First-principles data

| compound | symmetry | system | functional | remark | result |
|---|---|---|---|---|---|
| gas-phase reaction HfI4 + Si(OH)(CH3)(OSiH3)2 → Hf(OSi(CH3)(OSiH3)2)I3 + HI | - | second reactant: a molecular model of a silanol beside a methyl; surface modeled: a low-k organosilicate | PW6B95-D3(BJ)//ωB97X-D3(BJ) | not checked against measurements; another of the model's groups binds in the highest saddle, which may lie too low | 298 K activation enthalpy for the singlet channel measured from the separated-reactant asymptote -31.5 kJ mol⁻¹ |
| an N vacancy near the interface of Si3N4 on Si(001) | - | 0.5 Å into the Si from interface 2, at a site bonded to 3 Si | HSE06 | one site in one model; the carrier is trapped on other atoms nearby; its rebonding leaves an atom further out short of a bond; not converged with the cell's size; this method missed its lab check | vertical trap level ET − EV(Si) for charge 0 → -1 0.78 eV; E_relax after vertical transition (0 → -1) 0.35 eV; mass-weighted structural difference between the equilibrium geometries in charge states 0 and -1 2.4 amu^½ Å |
| zircon-type HfSiO₄ | - | vacancy on the O sublattice adjacent to B substituting for Si, charge +1, Cs symmetry, local vibrational mode: the 3rd highest of 3, in a phonon gap | r²SCAN | its lab check passed, but had no case like this | harmonic vibrational frequency 731 1/cm; harmonic vibrational frequency with the defect's ¹¹B replaced by ¹⁰B 757 1/cm |
| alpha-cristobalite SiO₂ (101) surface carrying 4.9 × 10¹⁴ single silanols/cm² | - | gain peak (mostly the antisymmetric C-H stretch of CH3 bonded to N; the lower in wavenumber of 2 such) in the infrared difference spectrum (after less before, reacting groups only, field normal to the surface, 20 cm-1 line width) of the step Al-O-H* + Hf(NMe2)4 → Al-O-Hf(NMe2)3* + HNMe2 (earlier: AlMe3 monomer binds at O-H and loses Me as CH4, then H2O replaces the grafted group's Me with OH, releasing CH4 (twice)), 1.6 nm² supercell | r2SCAN+rVV10 | not checked against measurements; the product may have lower forms | IR intensity gained per cell (single-line equivalent at equal height) 56 km/mol |
| Aurivillius-phase Ta₂Bi₂SrO₉ | Cmc2₁ | Pt interstitial defect | r2SCAN with HSE06 band edges | a lower state may be missing; a further charge may be stable | lower limit of the stable charge states 2 e |
| adsorbate-free Ir(111) surface | - | ordered monolayer of the thiol C10H5F17S (R-SH → RS* + ½ H2, R = 1H,1H,2H,2H-perfluorodecyl), 2.62 molecules/nm², 1 per cell | rev-vdW-DF2 | this kind of calculation missed its lab check; such tilts were far too large | off-normal tilt of the molecular chains 50 ° |
| near-interface P vacancy in a pseudomorphic In₀.₅Ga₀.₅As/InP(001) heterostructure | - | distance from interface 1 into InP = 5.2 Å, 4 bonds to In | TASK | one site in one model; one charge is only metastable; the same calculation in HSE06 missed its lab check | E(+3/+2) − EV, with EV of In₀.₅Ga₀.₅As -0.24 eV; E(+3/+1) − EV, with EV of In₀.₅Ga₀.₅As -0.48 eV; E(+2/+1) − EV, with EV of In₀.₅Ga₀.₅As -0.72 eV |
| initially adsorbate-free Mo(100) slab with Cl added at an areal density of 5.1 nm⁻² | - | recoil ejection of MoCl from the surface, recoil of 8.187 eV along the outward normal given to the entire MoCl group with the ligands it shares with neighbours, 9 Mo–Mo and 1 Cl–Mo surface bonds, Mo 2.12 Å beneath the top atom, cell area 0.79 nm², 0 K, one trajectory | r2SCAN molecular dynamics | - | MoCl kinetic energy perpendicular to the surface at 15.91 fs 6.84 eV; MoCl kinetic energy perpendicular to the surface at 33.62 fs 4.98 eV; MoCl kinetic energy perpendicular to the surface at 53.78 fs 3.64 eV; MoCl kinetic energy perpendicular to the surface at 76.45 fs 2.65 eV; MoCl kinetic energy perpendicular to the surface at 105.03 fs 1.85 eV; MoCl kinetic energy perpendicular to the surface at 135.85 fs 1.28 eV |
| perovskite (SrHfO₃)_8 containing 2 substitutional Sn at Hf positions | - | one SQS supercell relaxed to zero stress, P21/m symmetry, apc ≤ bpc ≤ cpc, monodomain, fixed-strain response at T = 0 K | r2SCAN+rVV10 with PBEsol's Born charges and ε∞ | not checked against measurements | effective dielectric constant along the a axis over a ±1 MV/cm field range 24.6; a-axis polarisation induced by a field of 1 MV/cm 2.09 μC/cm2; energy-storage density W at E = 1 MV/cm (E ∥ a) 1.04 J/cm³ |
| BN | P6₃/mmc | layered hexagonal form, [101̄0] tension, lateral stresses zero | optB88-vdW | - | true stress σ at a tensile strain of 15% 82.6 GPa; true stress σ at a tensile strain of 17.5% 85.0 GPa; true stress σ at a tensile strain of 20% 83.4 GPa; true stress σ at a tensile strain of 22.5% 76.1 GPa |
| pristine (1̄11) facet of m-HfO₂ | - | Cl atom (in Cl3Si; bonded to Si) of the adsorbed product of the step SiCl3* → SiCl2* + Cl* (earlier: Si2Cl6 dissociates at its bond to SiCl3; SiCl3 = trichlorosilyl), adsorption density 0.76 nm⁻² | HSE06 ΔSCF on r2SCAN+rVV10 geometries | its lab check passed, but had no case like this; the product may have lower forms | Cl 2p3/2 binding energy (referenced to the vacuum level of the adsorbate-free surface, calibrated to one measured line) 204.29 eV |
| a-Al₂O₃ on a-InGaZnO₄ | - | Al atom (bonded to 3 O at 1.75 to 1.78 Å and 1 N at 1.84 Å; bonded to the added N; 1.7 Å into the amorphous Al2O3 from the interface) at an O vacancy with 2 N in place of 2 O beside it (charge +2; 0.6 Å into the amorphous Al2O3 from the interface) in a stack | r2SCAN ΔSCF on HSE06 geometries | atoms' shifts narrowly missed their lab check; one small model of the interface; includes a wider rearrangement of the stack; an unsure alignment; atoms move off their sites; the frozen core made Al's shifts 12% off in test molecules | Al 2p binding energy shift with respect to the same atom without the defect -0.14 eV |
| zinc indium gallium oxide (ZnInGaO₄) | R3m | Pb substituting for In, ordered structure, charge state +1, phonon-carrier scattering neglected, defect concentration 1×10²⁰ cm⁻³, directionally averaged | HSE06 (partly with r2SCAN force constants) + T-matrix and Boltzmann transport | the same calculation in r2SCAN missed its lab check on dopants that give free carriers; the defect's scattering is probably a little low; the real, disordered material conducts heat much less well; probably a little high, from the phonon mesh | reduction in lattice thermal conductivity at 300 K 12 %; thermal resistivity increment ΔW (300 K) 5.7 m K/kW |
| perovskite CaTiO₃ with 1 Ti replaced by Zn and 2 Ca by La in a supercell of 8 formula units | - | most favorable arrangement found, cell and ions relaxed, space group P1, referred to pseudo-cubic axes a ≤ b ≤ c | PBEsol on r2SCAN+rVV10 geometries | not checked against measurements | avg. Ti Born effective charge (BEC, aa component) 6.47 e; average Ti Born charge Z* parallel to b 6.34 e; average Born effective charge of Ti along the c axis 6.26 e; avg. Zn Born effective charge (BEC, aa component) 2.79 e; average Zn Born charge Z* parallel to b 2.75 e; average Born effective charge of Zn along the c axis 2.88 e |
| beta-Si3N4 | P63/m | Os on Si's site, charge +2, spin 1, about Cs symmetry, nucleus: Si with 4 N at 1.71 to 1.79 Å, 3.1 Å from the atom with the most spin, mean of 2 alike | DD-PBE0 on HSE06 geometries | the ground state is unsure; the isotropic part lacks core polarization | Si-29 contact hyperfine constant -6.36 MHz; b(²⁹Si) (A∥ = a + 2b) -0.97 MHz |
| solid Al2(C8H15N2)2(Et)4 (C8H15N2 has SMILES CCC(C)N=C1CCC[N-]1) | - | molecular solid crystallizing in P21/c, primitive cell containing 2 formula units | rev-vdW-DF2 | - | lowest zone-centre optical phonon wavenumber 30 1/cm |
| amorphous In-Ga-Zn oxide (In:Ga:Zn = 3:2:1) | - | O atom (bonded to 3 In; to 2 In and 1 Ga without the defect; 2.27 Å from the defect) at an O vacancy (charge 0; the missing O was bonded to 2 In and 2 Ga; nearest metals Ga at 1.7 Å, Ga at 1.8 Å, In at 2.0 Å, In at 2.4 Å and In at 3.5 Å) | r²SCAN | not checked against measurements; a learned potential made the glass; includes a lasting rearrangement of the glass; with the core hole its sign may differ | initial-state chemical shift of the O 1s binding energy from its mean in the defect-free film -0.20 eV; ΔEB(O 1s, initial state) with respect to the same site in the defect-free cell 0.72 eV |
| amorphous MgAl2O4 | - | one H2 molecule, at one cell's bottleneck, in a ring of 2 Al, 2 Mg and 4 O atoms, centred 1.86 Å from the nearest atom of the undisturbed glass, closest contact H to O 1.84 Å | r2SCAN+rVV10 | a learned potential made the glass | length of the diffusive jump over the energy barrier 3.9 angstrom; maximum host-atom displacement between the endpoints of the migration step 0.2 angstrom; ETS − E(shallower site) for that single hop at coarser settings 0.81 eV; Em of that single hop from its lower-energy site (coarser settings) 1.59 eV |
| the reaction SiH2Cl2* → SiH2Cl* + Cl* on Ni-terminated δ-Ni2Si(100) (axes b < a < c) precovered with 2.9 PF3 per nm² | - | 1.05 nm² cell | optB88-vdW//rev-vdW-DF2 | the same calculation in rev-vdW-DF2 missed its lab check on clean surfaces' barriers; the layer rearranges into a higher form than its reference, and a lower one may exist; the barrier may be too low, as DFT didn't follow the whole path | activation barrier for the back reaction starting from separately adsorbed products 1.05 eV; Ea,app (from the gas-phase reactant) -0.89 eV; TS energy shift, covered minus clean surface, gas-referenced 0.24 eV |
| W(110)-(2×1) with 0.5 ML of O in threefold hollow sites | - | N atom (in C2H6N; bonded to 2 C, and to 2 W of the surface) of the adsorbed product of the step SiMe3(NMe2) → SiMe3* + NMe2*, adsorption density 0.88 nm⁻² | r2SCAN ΔSCF on r2SCAN+rVV10 geometries | not checked against measurements; the product may have lower forms | core-level N 1s binding-energy shift (relative to N bonded to 2 C and Si in gaseous SiMe3(NMe2), after adding the adsorbate-free surface's work function) -0.20 eV; initial-state term of the nitrogen 1s core-level shift (CLS) after adding the adsorbate-free surface's work function, taking nitrogen bonded to 2 C and Si in an isolated (CH₃)₃SiN(CH₃)₂ molecule as zero 2.69 eV; final-state contribution to the N 1s core-level shift relative to N bonded to 2 C and Si in gas-phase SiMe3(NMe2) (work function of the adsorbate-free surface added) -2.89 eV |
| Ni at the [1̄11] Σ13 (431) symmetric tilt grain boundary in fcc Cu | - | 0.98 nm² per solute atom | RPBE | only its sign in r2SCAN was checked against measurements | Δ(2γ_int) per solute atom in the Rice-Wang model, solute at its most stable site on either fracture surface (negative = embrittling) -0.01 eV |
| one rhodium atom replacing silicon 4.2 Å into CsCl-type RuSi from the (110) facet terminated by ruthenium and silicon | - | - | RPBE on rescaled rev-vdW-DF2 geometries | the same calculation in rev-vdW-DF2 missed its lab check on pure metals | substitutional energy of Rh at the Si site (μ_Rh and μ_Si from the pure solids) 2.15 eV |
| amorphous multicomponent oxide with In, Ga and Zn cations in a mole ratio of 1:3:2 | - | Zn atom (bonded to 4 O; to 5 O without the defect; 3.16 Å from the defect) at an O vacancy with one H 2.5 Å away (charge -1; as H on metal; the missing O was bonded to 2 In, 1 Ga and 1 Zn; the metals nearest to the vacant site are In at 1.8 Å, In at 1.9 Å, Ga at 2.3 Å, Zn at 2.5 Å and Zn at 3.7 Å) | r²SCAN | not checked against measurements; a learned potential made the glass; metals trap two of the electrons, and in HSE06 such forms are almost never as stable as charge +1; without the cell's charged background, about 0.2 eV higher per unit of positive charge; with the core hole its sign may differ | initial-state chemical shift of the Zn 1s binding energy from its mean in the defect-free film -0.48 eV; ΔEB(Zn 1s, initial state) with respect to the same site in the defect-free cell 0.16 eV |
| amorphous In-Zn oxide (In:Zn = 1:2) | - | In atom (bonded to 5 O; 3.84 Å from the defect) at two interstitial H from a split H2 (charge 0; as one H on metal and a hydroxyl; the metals nearest to either H are Zn at 1.6 Å, Zn at 2.4 Å, Zn at 2.4 Å, Zn at 2.5 Å and In at 2.6 Å) | HSE06 on r2SCAN geometries | such values missed their lab check, which had only other elements; a learned potential made the glass | indium-115 quadrupolar coupling C_Q 242 MHz |